First-principles data

We ran PBEsol on B-doped wurtzite AlN with B on 16.7% of cation sites, confined to alternate (0001) planes (no applied stress or strain, modeled with an Al40B8N48 cell) (remark: not checked against measurements) and found that its a lattice parameter is 3.048 Å and its c is 4.839 Å.
When an isolated pair of neutral Ge and Tc atoms (lowest electronic state found, relative to the separate atoms) is calculated with scalar-relativistic ωB97M-V (remark: not checked against measurements), the interaction energy at a separation of 0.7 Å is 627.2 eV, the interaction energy at a separation of 0.8 Å is 377.9 eV, the interaction energy at a separation of 0.9 Å is 236.9 eV, the interaction energy at a separation of 1 Å is 150.7 eV, the interaction energy at a separation of 1.1 Å is 96.23 eV and the interaction energy at a separation of 1.2 Å is 61.48 eV.